DFT results

Formula & Symmetry & Case & Theory & Remark & Formation energy [eV] \\
\hline
Pb3Zr2TiO9 & Amm2 & neutral Pb vacancy (site 2 of 2), 30-atom cell, from the pure elements & hybrid DFT (HSE06) & doubtful: it includes the strain energy of another functional's geometry & 5.35 \\
trigonal BeZn2Se2Te & P3m1 & neutral vacant Zn site (Va_{Zn}) (next to 4 Se), 24-atom cell, from the pure elements & TM & doubtful: it includes the strain energy of another functional's geometry & 2.73 \\
orthorhombic In4Se3S & Imm2 & neutral In interstitial (In_{i}), 32-atom cell, from the pure elements & r²SCAN+D3(BJ) & doubtful: the cells may differ in a second way, such as a distortion that only some of them made, so their differences needn't come from the stated change & 1.77 \\
triclinic Ga3Al3PAs5 & P1 & neutral Al interstitial (Al_{i}), 24-atom cell, from the pure elements & MS2 & doubtful: it includes the strain energy of another functional's geometry & 2.56 \\
orthorhombic Cd2OS & Cmc21 & neutral vacant O site (Va_{O}), 32-atom cell, from the pure elements & DFT (PBEsol) & - & 2.53 \\
monoclinic GeSi8C & Cm & neutral Ge on the Si site (Ge_{Si}) (site 3 of 8), 60-atom cell, from the pure elements & DFT (LDA) & doubtful: it includes the strain energy of another functional's geometry & 0.04 \\
monoclinic Sc3Ni4P4 & C2/m & neutral vacant P site (Va_{P}) (6-fold site), 33-atom cell, from the pure elements & DFT (r2SCAN) & - & 3.57 \\
orthorhombic Pb7HgTe8 & Pmmm & neutral vacant Pb site (Va_{Pb}) (site 4 of 4), 32-atom cell, from the pure elements & WC & doubtful: it includes the strain energy of another functional's geometry & 2.23 \\